First-principles data

Formula & Space group & Theory & Result \\
\hline
trigonal Co₃Fe₂Si & P3̄m1, #164 & HSEsol & C13 120.6 GPa; C33 439.9 GPa; C44 116.4 GPa; max. atomic spin moment ms 3.300 μB; Voigt-Reuss-Hill Poisson ratio ν_VRH 0.259; polycrystalline longitudinal sound velocity 7.084 km/s \\
tetragonal Ag₂BeSiTe₄ & I4̄, #82 & PBEsol & C13 44.80 GPa; C33 66.29 GPa; C44 27.53 GPa; Voigt-Reuss-Hill Poisson ratio ν_VRH 0.327; polycrystalline longitudinal sound velocity 3.744 km/s; shear sound speed (polycrystalline) 1.897 km/s \\
Cs3KTe2 & P-4m2 & PBEsol & C13 8.22 GPa; C33 18.91 GPa; C44 3.77 GPa; Voigt-Reuss-Hill Poisson ratio ν_VRH 0.336; polycrystalline longitudinal sound velocity 2.233 km/s; shear sound speed (polycrystalline) 1.109 km/s \\
tetragonal Ni₂MoMgC & P4/mmm, #123 & PBEsol & C13 87.13 GPa; C33 524.2 GPa; C44 67.64 GPa; max. atomic spin moment ms 0.418 μB; Voigt-Reuss-Hill Poisson ratio ν_VRH 0.296; polycrystalline longitudinal sound velocity 6.783 km/s \\
KLiTe & P63/mmc & LDA & C13 14.08 GPa; C33 23.90 GPa; C44 16.67 GPa; Voigt-Reuss-Hill Poisson ratio ν_VRH 0.215; polycrystalline longitudinal sound velocity 3.595 km/s; shear sound speed (polycrystalline) 2.166 km/s \\
CaZn5O6 & P31m & PBEsol & C13 102.8 GPa; C33 173.7 GPa; C44 33.03 GPa; Voigt-Reuss-Hill Poisson ratio ν_VRH 0.380; polycrystalline longitudinal sound velocity 5.853 km/s; shear sound speed (polycrystalline) 2.573 km/s \\
rhombohedral Zn₇S₆Se & R3m, #160 & PBEsol & C13 45.24 GPa; C33 139.8 GPa; C44 29.24 GPa; Voigt-Reuss-Hill Poisson ratio ν_VRH 0.308; polycrystalline longitudinal sound velocity 5.255 km/s; shear sound speed (polycrystalline) 2.769 km/s \\
Zn2ScSn & P4/mmm & SOGGA & C13 48.86 GPa; C33 146.8 GPa; C44 61.74 GPa; Voigt-Reuss-Hill Poisson ratio ν_VRH 0.226; polycrystalline longitudinal sound velocity 4.894 km/s; shear sound speed (polycrystalline) 2.913 km/s \\
hexagonal AgCsTe & P6̄m2, #187 & LDA & C13 14.44 GPa; C33 38.36 GPa; C44 14.45 GPa; Voigt-Reuss-Hill Poisson ratio ν_VRH 0.277; polycrystalline longitudinal sound velocity 3.110 km/s; shear sound speed (polycrystalline) 1.727 km/s \\
tetragonal Ga₂InAsP₂ & I4̄m2, #119 & PBEsol & C13 53.87 GPa; C33 112.7 GPa; C44 53.47 GPa; Voigt-Reuss-Hill Poisson ratio ν_VRH 0.260; Vickers hardness (empirical model) 6.269 GPa; polycrystalline longitudinal sound velocity 5.175 km/s \\
tetragonal AgCs₅I₄ & I4/mmm, #139 & PBEsol & C13 2.32 GPa; C33 22.88 GPa; C44 2.03 GPa; Voigt-Reuss-Hill Poisson ratio ν_VRH 0.305; polycrystalline longitudinal sound velocity 1.964 km/s; shear sound speed (polycrystalline) 1.040 km/s \\
tetragonal Al₂BeTe₄ & I4̄, #82 & PBEsol & C13 26.37 GPa; C33 58.18 GPa; C44 30.97 GPa; Voigt-Reuss-Hill Poisson ratio ν_VRH 0.238; polycrystalline longitudinal sound velocity 3.824 km/s; shear sound speed (polycrystalline) 2.242 km/s \\
rhombohedral YHBrI & R3m, #160 & HSE06+D3(BJ) & C13 8.50 GPa; C33 42.39 GPa; C44 9.51 GPa; Voigt-Reuss-Hill Poisson ratio ν_VRH 0.236 \\
tetragonal AgKTe & P4/nmm, #129 & PBEsol & C13 18.77 GPa; C33 38.51 GPa; C44 9.20 GPa; Voigt-Reuss-Hill Poisson ratio ν_VRH 0.300; polycrystalline longitudinal sound velocity 2.853 km/s; shear sound speed (polycrystalline) 1.524 km/s \\
hexagonal GaZnTi & P6̄m2, #187 & PBEsol & C13 66.25 GPa; C33 206.8 GPa; C44 96.13 GPa; directionally averaged bare plasma frequency 3.266 eV; free-carrier plasma energy in the ab plane 2.050 eV; intraband plasma energy for polarisation parallel to the c axis 4.857 eV \\
tetragonal GaPd₂Pt & P4/mmm, #123 & PBEsol & C13 182.2 GPa; C33 268.6 GPa; C44 91.67 GPa; Voigt-Reuss-Hill Poisson ratio ν_VRH 0.360; polycrystalline longitudinal sound velocity 4.638 km/s; shear sound speed (polycrystalline) 2.169 km/s \\
tetragonal Fe₅W₃ & P4/mmm, #123 & PBEsol & C13 225.2 GPa; C33 349.5 GPa; C44 125.7 GPa; max. atomic spin moment ms 2.012 μB; Voigt-Reuss-Hill Poisson ratio ν_VRH 0.341; polycrystalline longitudinal sound velocity 5.323 km/s \\
tetragonal NiCo₃Fe₂ & P4mm, #99 & PBEsol & C13 172.0 GPa; C33 310.8 GPa; C44 121.8 GPa; max. atomic spin moment ms 2.396 μB; Voigt-Reuss-Hill Poisson ratio ν_VRH 0.332; polycrystalline longitudinal sound velocity 6.031 km/s \\
tetragonal CuAuZr₂ & I4/mmm, #139 & PBEsol & C13 129.0 GPa; C33 202.1 GPa; C44 74.95 GPa; intraband plasma energy for polarisation parallel to the c axis 5.865 eV; orientationally averaged ρλ figure of merit 6.364 10⁻¹⁶ Ω m²; ρλ perpendicular to the c-axis 5.652 10⁻¹⁶ Ω m² \\
tetragonal MoTiN & P4/mmm, #123 & PBEsol & C13 161.6 GPa; C33 569.9 GPa; C44 94.70 GPa; directionally averaged bare plasma frequency 6.361 eV; free-carrier plasma energy in the ab plane 6.777 eV; intraband plasma energy for polarisation parallel to the c axis 5.433 eV \\
hexagonal CsY₂RbS₄ & P6̄m2, #187 & BEEF-vdW & C13 20.52 GPa; C33 78.07 GPa; C44 21.89 GPa; Voigt-Reuss-Hill Poisson ratio ν_VRH 0.244; polycrystalline longitudinal sound velocity 4.436 km/s; shear sound speed (polycrystalline) 2.580 km/s \\
tetragonal NiCuIr₂ & I4̄m2, #119 & PBEsol & C13 237.1 GPa; C33 442.0 GPa; C44 157.8 GPa; Voigt-Reuss-Hill Poisson ratio ν_VRH 0.323; polycrystalline longitudinal sound velocity 5.175 km/s; shear sound speed (polycrystalline) 2.649 km/s \\
trigonal Ga₂AgCo₂ & P3̄m1, #164 & PBEsol & C13 74.10 GPa; C33 320.6 GPa; C44 26.05 GPa; max. atomic spin moment ms 0.140 μB; Voigt-Reuss-Hill Poisson ratio ν_VRH 0.389; polycrystalline longitudinal sound velocity 4.724 km/s \\
tetragonal Ir₈Mn & I4/mmm, #139 & PBEsol & C13 237.3 GPa; C33 588.6 GPa; C44 277.7 GPa; max. atomic spin moment ms 2.108 μB; Voigt-Reuss-Hill Poisson ratio ν_VRH 0.232; polycrystalline longitudinal sound velocity 5.585 km/s \\